Calculations on ScInAlN3 (space group P3m1) with PET-MAD-S 1.6 (machine-learned potential) yield an E_form of -1.1 eV/atom. Calculations on TiCoGe (space group P-62m) with AM05 yield an E_form of -0.7 eV/atom.